Crystal  Symmetry  Case  Functional  Remark  Result
argutite (GeO$_{2}$)  -  W$_{\mathrm{Ge}}$, charge state +2, free-carrier scattering neglected, defect concentration 1 × 10²⁰ cm⁻³, directionally averaged  r2SCAN + T-matrix and Boltzmann transport  this method missed its lab check on dopants that give free carriers; the defect's scattering is probably a little low  κ$_{lat}$ at 300 K with the defect modeled as a pure force-constant perturbation 42.3 W m⁻¹ K⁻¹
single adatom of Na on a one-layer-thick MoS$_{2}$ sheet  -  -  transition-state theory on PBEsol with r2SCAN+rVV10's prefactor  the same calculation in r2SCAN+rVV10 missed its lab check on barriers; only a scale, as the barrier is under 3 kT  adatom hop rate per path along the easy diffusion direction at 25 °C 1.5e+11 s⁻¹; adatom hop rate per path along the easy diffusion direction at 100 °C 2.6e+11 s⁻¹; adatom hop rate per path along the easy diffusion direction at 250 °C 4.9e+11 s⁻¹; adatom hop rate per path along the easy diffusion direction at 400 °C 7.1e+11 s⁻¹
amorphous SiO_x (x = 1.5) in a supercell of composition Si$_{44}$O$_{66}$  -  one Ar atom, at one cell's bottleneck, in a ring of 8 Si and 7 O atoms, centred 2.11 Å from the nearest atom of the undisturbed glass, closest contact Ar to O 2.58 Å  rev-vdW-DF2 on r2SCAN+rVV10 geometries  not checked against measurements; the glass is a bond-switching model  permeation barrier (highest point on the lowest-barrier path through the glass, relative to the free gas) 1.23 eV; diffusion activation energy E$_{D}$ (maximum along the most favourable pathway through the glass, measured from the most stable site) 1.42 eV
Fe on Si's site near the interface of pseudomorphic Si0.75Ge0.25 on Si(001)  -  2.1 Å inside the Si$_{0.75}$Ge$_{0.25}$ layer from interface no. 1, 4-fold Si coordination  HSE06  one site in one model; one charge is only metastable  optical (vertical) defect level for charge +1 → 0, referenced to the valence band edge of Si$_{0.75}$Ge$_{0.25}$ -0.09 eV; E(q = 0, geometry of q = +1) − E(q = 0, relaxed geometry) 0.02 eV; mass-weighted displacement ΔQ between charge states +1 and 0 1.7 amu^½ Å
gaseous S2Cl2  -  name: disulfur dichloride  binary-encounter-Bethe (BEB) theory on G0W0 levels//ωB97X-D3(BJ)  not checked against measurements  ionization rate constant K$_{iz}$ for Maxwellian electrons at T$_{e}$ = 2 eV 3.7e-16 m³/s; ionization rate constant K$_{iz}$ for Maxwellian electrons at T$_{e}$ = 3 eV 3.2e-15 m³/s; ionization rate constant K$_{iz}$ for Maxwellian electrons at T$_{e}$ = 5 eV 2.1e-14 m³/s; ionization rate constant K$_{iz}$ for Maxwellian electrons at T$_{e}$ = 10 eV 1.1e-13 m³/s
H$_{3}$O⁺-assisted cleavage of the Ge–Si bond by HF in water for the GeH$_{2}$(OH)-SiH$_{3}$ cluster model of SiGe  -  3 extra explicit H2O, [preassociated etchant] = 1 M, direct route, no adduct  PBE0-D3(BJ)/SMD//B3LYP-D4  this method missed its lab check; ωB97M-V's barriers for Ge and SiGe are far above those from measured etch rates  overall free-energy barrier ΔG‡ (25 °C, largest climb from the reactants or any earlier minimum) 165.8 kJ/mol; log10 of the reaction rate per bond in 1/s from the Eyring equation at 25 °C with the preassociated etchant complex at 1 M -16.2
monoclinic ZrO2  P21/c  C on O's site next to Cl on O's site, charge 0, spin 1/2, on the O site with 4 Zr at a mean 2.21 Å and the O site with 3 Zr at a mean 2.09 Å, about C1 symmetry, nucleus: Zr with 6 O at 2.03 to 2.22 Å and 1 Cl at 2.44 Å, 4.71 Å from the atom with the most spin  r2SCAN on HSE06 geometries  this charge is never the stable one; the isotropic part lacks core polarization; in a test radical the isotropic part was over 25% off the all-electron value  anisotropic component (A∥ − A$_{iso}$)/2 of the ⁹¹Zr hyperfine tensor -2.48 MHz
CH$_{3}$OH(ads) → CH$_{2}$OH(ads) + H(ads) on MeCp-covered Ir(111) (1.9 MeCp/nm²)  -  cell cross-section 1.61 nm^2  harmonic transition-state theory on r2SCAN+rVV10//rev-vdW-DF2  the same calculation in rev-vdW-DF2 missed its lab check on clean surfaces' barriers  lg(k$_{fwd}$/s⁻¹) at 200 °C 5.5; lg(k$_{fwd}$/s⁻¹) at 300 °C 6.5; lg(k$_{fwd}$/s⁻¹) at 400 °C 7.3; log10 of the backward rate constant in site⁻¹ s⁻¹ at 300 °C and unit coverages 5.0
H/Si(100)-(2×1) at 1 ML coverage (one H on each dimerized Si)  -  band of the antisymmetric B-H stretch of BH2 bonded to B (one mode per cell) at the reacting site after the step Si-H* + B2H6 → Si-B2H5* + H2, supercell cross-section 1.2 nm²  PBEsol  the product may have lower forms  ω$_{harm}$ 2608 cm^-1
(2×2)-O/Ru(0001) (0.25 ML, hcp hollow)  -  C atom (bonded to 3 C) of intact adsorbed Pt(MeCp)Me3, surface concentration Γ = 0.99 nm⁻²  r2SCAN on r2SCAN+rVV10 geometries  partly dissociated, with a bond stretched by over 18%  net Bader charge of the carbon atom in the ground state 0.01 e; Bader electrons gained by the adsorbate upon core-hole creation (overestimates the charge transfer) 0.84
amorphous indium zinc oxide with an atomic In:Zn ratio of 1:5  -  O atom (bonded to 2 In and 2 Zn; 3.57 Å from the defect) at interstitial H (charge +1; as a hydroxyl; nearest metals Zn at 2.3 Å, Zn at 2.4 Å, Zn at 2.8 Å, Zn at 2.8 Å and Zn at 2.8 Å)  r2SCAN  such values missed their lab check; a learned potential made the glass  oxygen-17 quadrupolar coupling C_Q 1.88 MHz; electric-field-gradient (EFG) asymmetry η 0.43
bimolecular gas-phase exchange TiH$_{2}$F$_{2}$ + AlH$_{3}$ → TiH$_{3}$F + AlH$_{2}$F  -  -  PBE0-D3(BJ)//ωB97X-D3(BJ)  not checked against measurements  enthalpy of reaction at 298 K 50.1 kJ/mol
cubic diamond (C)  -  (Ge$_{\mathrm{C}}$ + Mg$_{\mathrm{C}}$) complex, charge +1, spin 1/2, about Cs symmetry, nucleus: C with 4 C at 1.48 to 1.57 Å, 1.48 Å from the atom with the most spin, mean of 2 alike  HSE06  -  smallest-magnitude principal component of the carbon-13 HFC tensor -7.63 MHz; intermediate-magnitude principal value of the ¹³C hyperfine tensor -15.2 MHz; ¹³C hyperfine tensor eigenvalue with the largest absolute value -16.4 MHz; core contribution to A$_{iso}$(¹³C) -1.07 MHz
monoclinic HfO2  P21/c  W on Hf's site next to interstitial O, charge +1, spin 1/2, about C1 symmetry, nucleus: O with 2 O at 2.03 to 2.25 Å and 3 Hf at 2.11 to 2.36 Å, part of the defect and with the most spin  DD-PBE0 on HSE06 geometries  this charge is never the stable one  ¹⁷O isotropic hyperfine coupling constant -55.9 MHz; axial component of the ¹⁷O hyperfine tensor, (A∥ − A$_{iso}$)/2 -93.9 MHz; ¹⁷O quadrupole coupling constant -8.27 MHz; spin density integrated over the atom's Voronoi cell 0.576 electrons
amorphous gallium zinc oxide with an atomic Ga:Zn ratio of 5:1  -  Ga atom (bonded to 5 O; 3.57 Å from the defect) at an O vacancy holding one H (charge -1; as H on metal; the missing O was bonded to 2 Ga and 1 Zn; nearest metals Ga at 1.6 Å, Ga at 1.6 Å, Zn at 2.3 Å, Ga at 2.9 Å and Ga at 3.1 Å)  r2SCAN  not checked against measurements; a learned potential made the glass; metals trap two of the electrons; without the cell's charged background, about 0.2 eV higher per unit of positive charge; with the core hole its sign may differ  initial-state contribution to the Ga 1s binding energy shift from the average over Ga atoms in the defect-free film -0.29 eV; initial-state contribution to the Ga 1s binding energy shift, referenced to the same atom with no defect present -0.11 eV
a-InGaZnO (In:Ga:Zn = 3:2:1)  -  O atom (bonded to 1 In and 2 Ga; 2.58 Å from the defect) at interstitial H (charge -1; as H on metal; nearest metals In at 1.8 Å, In at 1.9 Å, Ga at 2.9 Å, Ga at 3.0 Å and Ga at 3.1 Å)  r2SCAN  not checked against measurements; a learned potential made the glass; usually not the lowest form at this charge; includes a lasting rearrangement of the glass; without the cell's charged background, about 0.2 eV higher per unit of positive charge; with the core hole its sign may differ  initial-state contribution to the O 1s binding energy shift from the average over O atoms in the defect-free film -0.06 eV; initial-state contribution to the O 1s binding energy shift, referenced to the same atom with no defect present -0.15 eV
a-InGaZnO (In:Ga:Zn = 10:1:1)  -  O atom (neighbours Zn at 2.12 Å (which has 5 O), In at 2.13 Å (6 O), In at 2.14 Å (6 O), In at 2.26 Å (4 O); 3.0 Å from the defect) at an O vacancy holding one H (charge -1; as H on metal; the missing O was bonded to 4 In; nearest metals In at 2.0 Å, In at 2.4 Å, Zn at 2.6 Å, In at 2.8 Å and In at 2.8 Å)  LAK ΔSCF on r2SCAN geometries  not checked against measurements; a learned potential made the glass; it may ionize in a larger cell; metals trap two of the electrons, and in HSE06 such forms are almost never as stable as charge +1; includes a lasting rearrangement of the glass; without the cell's charged background, about 0.2 eV higher per unit of positive charge  O 1s BE shift vs. mean O BE of the defect-free film 0.10 eV
amorphous gallium zinc oxide with an atomic Ga:Zn ratio of 2:1  -  Zn atom (bonded to 4 O; 3.92 Å from the defect) at interstitial H (charge -1; as a hydroxyl; nearest metals Ga at 2.4 Å, Ga at 2.4 Å, Ga at 2.7 Å, Zn at 2.8 Å and Ga at 3.1 Å)  HSE06 on r2SCAN geometries  such values missed their lab check; a learned potential made the glass; metals trap two of the electrons; includes a lasting rearrangement of the glass  ⁶⁷Zn NMR quadrupolar coupling parameter C_Q -11.9 MHz
GaAs  F-43m  Ga_As at the Ga core of the perfect 60° dislocation, Burgers vector 1/2⟨110⟩, line along ⟨110⟩, glide plane (111), core structure: glide set, with a 5/7 ring and a single period, one defect per 16.0 Å of line  r2SCAN  this method missed its lab check in Si; includes the potential of a charged line, which depends on the cell  E$_{b}$ to the dislocation (E$_{b}$ > 0 attractive), E$_{F}$ at midgap, q$_{core}$ = -2, q$_{bulk}$ = -1 1.09 eV; defect–dislocation binding energy for q = -1, positive for attraction 0.93 eV; defect–dislocation binding energy for q = -2, positive for attraction 1.14 eV
amorphous form of In$_{2}$O$_{3}$  -  In atom (bonded to 4 O; 2.78 Å from the defect) at interstitial H (charge -1; as H on metal; nearest metals In at 1.9 Å, In at 2.8 Å, In at 2.8 Å, In at 3.1 Å and In at 3.5 Å)  HSE06 on r2SCAN geometries  such values missed their lab check, which had only other elements; a learned potential made the glass; usually not the lowest form at this charge; the sign means little, as η is near 1  ¹¹⁵In C_Q -305 MHz
reaction [Cr(C$_{2}$H$_{8}$N$_{2}$)(H$_{2}$O)$_{4}$]³⁺ ⇌ [Cr(C$_{2}$H$_{8}$N$_{2}$)(OH)(H$_{2}$O)$_{3}$]²⁺ + H⁺ in aqueous solution  -  ligand, in any protonation state: ethylenediamine  ωB97M-V/SMD//B3LYP-D4 with no outer waters and a literature proton hydration energy  this method missed its lab check; the method's mean absolute error on like measurements is 4.1 log units  dissociation constant (pKa, 25 °C) -4.0; Δ$_{r}$G° at 25 °C -22.7 kJ/mol
the gas-phase ligand exchange RhCl3 + GeH4 → RhHCl2 + GeH3Cl  -  -  PW6B95-D3(BJ)//ωB97X-D3(BJ)  not checked against measurements; a ground state's spin is unsure  enthalpy of reaction at 298 K -82.8 kJ/mol
wurtzite GaN  P63mc  Mn on Ga's site next to interstitial H, in its lowest form at each charge  HSE06  not checked against measurements  lowest principal value of the force dipole tensor at defect charge q = 0 (positive when it dilates the crystal) 11.3 eV; intermediate principal elastic dipole component, charge 0 (sign convention: positive = expansive) 11.3 eV; largest principal value of the elastic dipole tensor in charge state 0 (positive for lattice expansion) 11.7 eV
bare rutile SnO2(110)  -  band of the symmetric Mo-O stretch of O bonded to Mo and two Sn (one mode per cell) at the reacting site after the step MoO2Cl2 → MoO2Cl* + Cl*, 1.3 nm² cell  PBEsol  the product may have lower forms  average interatomic distance in the bonds that stretch 1.939 Å
α-cristobalite SiO2(101) with 4.9 single silanols per nm²  -  reaction O-Zr(C5H5)(NMe2)2* + H2O2 → O-Zr(C5H5)(NMe2)(OOH)* + HNMe2 (co-reactant's ligand exchange; following O-H* + ZrCp(NMe2)3 → O-Zr(C5H5)(NMe2)2* + HNMe2; the grafted Zr is bonded to one O of the surface), 1.63 nm² cell  transition-state theory on rev-vdW-DF2//r2SCAN+rVV10  r2SCAN+rVV10 missed its lab check on barriers; a barrierless path may exist; a lower path may exist  common logarithm of the reaction rate in s⁻¹ per open site under 1 Torr of reactant gas at 200 °C 4.7; common logarithm of the reaction rate in s⁻¹ per open site under 1 Torr of reactant gas at 300 °C 4.0; common logarithm of the reaction rate in s⁻¹ per open site under 1 Torr of reactant gas at 400 °C 3.5
surface reaction SiHCl$_{3}$* → SiHCl$_{2}$* + Cl* on silicon-terminated CoSi$_{2}$(111) precovered with 1.3 iPr-amd/nm²  -  1.49 nm² cell, iPr-amd: N,N'-diisopropylacetamidinate  r2SCAN+rVV10//rev-vdW-DF2  the same calculation in rev-vdW-DF2 missed its lab check on clean surfaces' barriers; the clean surface's cell may differ in width; it binds differently on the clean surface  coverage-induced shift of the transition-state energy from its clean-surface value, both relative to the gas phase -0.04 eV
gaseous Pt(CO)2(py)  -  name: dicarbonyl(pyridine)platinum  binary-encounter-Bethe (BEB) theory on G0W0 levels//ωB97X-D3(BJ)  not checked against measurements  ionization rate constant K$_{iz}$ for Maxwellian electrons at T$_{e}$ = 2 eV 1.3e-15 m³/s; ionization rate constant K$_{iz}$ for Maxwellian electrons at T$_{e}$ = 3 eV 8e-15 m³/s; ionization rate constant K$_{iz}$ for Maxwellian electrons at T$_{e}$ = 5 eV 4.3e-14 m³/s; ionization rate constant K$_{iz}$ for Maxwellian electrons at T$_{e}$ = 10 eV 2e-13 m³/s
amorphous indium gallium oxide with an atomic In:Ga ratio of 2:1  -  O atom (of a hydroxyl; neighbours Ga at 1.92 Å (which has 4 O), Ga at 2.17 Å (5 O), In at 2.37 Å (6 O); H at 0.994 Å; 0.99 Å from the defect) at interstitial H (charge +1; as a hydroxyl; nearest metals Ga at 2.2 Å, Ga at 2.5 Å, In at 2.7 Å, In at 2.8 Å and Ga at 2.8 Å)  r2SCAN  such values missed their lab check; a learned potential made the glass  oxygen-17 quadrupolar coupling C_Q 4.56 MHz; electric-field-gradient (EFG) asymmetry η 0.73
near-interface V_As plus H for Al$_{2}$O$_{3}$ on In-terminated InAs(001)  -  interface 1 (cation-terminated upper (001) face of InAs under Al$_{2}$O$_{3}$), 2.0 Å into InAs  TASK  one site in one model; the passivant doesn't stay bonded at the defect; includes a wider rearrangement of the stack; its depth differs with its charge; the same calculation in HSE06 missed its lab check  defect transition level (+2/-2) above E$_{V}$ of InAs 0.41 eV
(100) face of MgO with no adsorbed species  -  one impact of a neutral 50 eV Ar atom, incident along the normal, on a line that passes 0.62 Å from O at the top and 1.48 Å from Mg at the top, slab at 0 K  r2SCAN molecular dynamics  one trajectory, not a mean  max. Ar depth relative to the highest host atom (positive below, negative above) 1.23 Å; minimum projectile–Mg separation during the impact 1.66 Å; minimum projectile–O separation during the impact 1.45 Å; largest kinetic energy acquired by a recoiling Mg atom of the target 6.51 eV; largest kinetic energy acquired by a recoiling O atom of the target 13.00 eV
β-Si$_{3}$N$_{4}$(0001) with 6.0 NH$_{2}$/nm² and 6.0 NH/nm²  -  band of the wag of NH2 bonded to Hf and Si (the 2nd highest in wavenumber of 3 such; one mode per cell) at the reacting site after the step N-H* + HfCl4 → N-HfCl3* + HCl, supercell cross-section 1.5 nm²  rev-vdW-DF2  such values missed their lab check in r2SCAN+rVV10; the product may have lower forms  ω$_{harm}$ 889 cm^-1
ZnO (P63mc) with Mo on 1.39% of the Zn sites (5.9×10²⁰ cm⁻³)  -  periodic array of neutral dopants, at the undoped r2SCAN lattice, site symmetry 3m, no spin-orbit coupling  LAK on r2SCAN geometries  the same calculation in HSE06 missed its lab check  computed band-gap change ΔE$_{g}$ for jellium electron doping of the pure host to the same carrier concentration -0.009 eV; absorption-edge blueshift for the pristine host with as many added electrons and a uniform compensating background 1.314 eV; optical effective mass of the undoped host with the same number of electrons added in a jellium background 0.469 mₑ; bare plasma frequency ω$_{p}$ of the dopant-free host with equally many electrons in jellium 1.86 eV